Calculated properties

We ran r²SCAN on Al1 Ca3 P3 (P-1, triclinic) and found that its band gap Eg neglecting spin-orbit coupling (r2SCAN) is 1.97 eV.

We ran r²SCAN on Ge3 La2 Li2 (Cmcm, orthorhombic) and found that its modulus of rigidity is 45.9 GPa, its tensile modulus is 111 GPa, its ν is 0.20, its ρ is 5.56 g cm⁻³, its bulk modulus B is 62.1 GPa and its universal elastic anisotropy index is 0.30.

When Ga7 S10 (R32, rhombohedral) is calculated with r²SCAN, the Pugh ratio (K/G) is 1.21, the longitudinal sound velocity is 4.04 km s⁻¹, the transverse wave speed cT is 2.54 km s⁻¹, the mean sound velocity vm is 2.79 km s⁻¹, the θ_Debye is 294 K and the minimum phonon thermal conductivity is 0.63 W m-1 K-1.

We ran r²SCAN on dichromium nitride (P21/c, monoclinic) and found that its dNN(Cr–N) is 1.97 Å.

We ran r2SCAN+rVV10 on Ac1 H1 I2 (R3m, rhombohedral) and found that its ⟨q_Bader⟩(Ac) is 1.99 e, its ⟨q_Bader⟩(H) is -0.67 e and its ⟨q_Bader⟩(I) is -0.66 e.

When Al1 Pt4 Sc2 Si1 (Amm2, orthorhombic) is calculated with r²SCAN, the unscreened plasma frequency is 3.59 eV, the square root of the mean-square Fermi velocity is 5.28 ×10⁵ m/s, the ρ0λ product is 22.0 ×10⁻¹⁶ Ω m², the ħω_p,min is 2.16 eV, the plasma frequency along the direction where it is highest is 5.01 eV and the resistivity scaling figure of merit ρλ for the best axis is 11.9 ×10⁻¹⁶ Ω m².

When Fe1 O6 Ta1 Zr1 (P42nm, tetragonal) is calculated with r2SCAN+U, the average spin moment per Fe atom including induced moments is 5 μB.

When O13 Pb4 Sn2 Ta2 (Imm2, orthorhombic) is calculated with r²SCAN, the valence-band separation Ev1 − Ev2 is 0.04 eV.

When Ag2HgNpO6 (P-1) is calculated with r²SCAN, the number of electrons in occupied 5f states per Np atom is 3.6, the neptunium 5f band centre (filled states only, valence band top at zero) is -2.72 eV, the number of electrons in occupied 2p states per O atom is 4.6 and the oxygen 2p band centre (filled states only, valence band top at zero) is -3.31 eV.

We ran r2SCAN+rVV10 on CaSn2GeTe4 (P2/m) and found that its valence-band separation Ev1 − Ev2 is 1.19 eV.

When B5 Pd14 Y2 (I41/amd, tetragonal) is calculated with r²SCAN, the Y 4d projected DOS at the Fermi level (states/eV per Y atom) is 0.30, the Pd 4d projected DOS at the Fermi level (states/eV per Pd atom) is 0.22 and the B 2p projected DOS at the Fermi level (states/eV per B atom) is 0.33.

When Al1 Co1 La3 (C2/m, monoclinic) is calculated with r²SCAN, the L* value is 80, the CIELAB red-green coordinate a* is 0.00, the CIELAB b* is 0.00 and the C* is 1.